Compound  Space group  Case  Method  Electron work function [eV]
TaRhSi  Pnma  (013) surface  r2SCAN  4.4
BaPb3-type YAl3(10-11)  -  -  PBEsol  3.5
Hf2TcGa2(211)  P4/mbm  -  r2SCAN  4.4
LiCuIn4(332)  I422  -  r2SCAN  3.5
MgCoSi2(100)  Cmcm  ISPIN = 1  r2SCAN  4.1
CeRu3B2(11-20)  P6/mmm  -  r2SCAN  4.0
Rh2Zn3Sn2(10-11)  P63/mmc  -  r2SCAN  4.4
Hf2In  I4/mcm  (321) surface  r²SCAN+rVV10  4.0
TiNiIr2(212)  P4/mmm  ISPIN = 1  r2SCAN  4.7
Mo15S19(10-12)  P63/m  -  r2SCAN  5.5
Co5Pt2(111)  C2/m  -  r2SCAN  4.6
Hf2Si(312)  I4/mcm  -  PBEsol  3.9